First-principles data

Q: What does r2SCAN+rVV10 give for SrEuAuSb (F-43m)?
A: The net spin moment is 1.75 μ_B/atom.

Task: estimate the r2SCAN+rVV10 result for Ba2 N2 S1 (C2/c).
Answer: net spin moment 0.00 μ_B/atom

Task: estimate the r2SCAN+U result for Am1 Ba2 Np1 O6 (C2/m).
Answer: net spin moment 0.80 μ_B/atom

Q: What does r2SCAN+rVV10 give for RbAgPu2Te4 (Cmcm)?
A: The net spin moment is 0.00 μ_B/atom.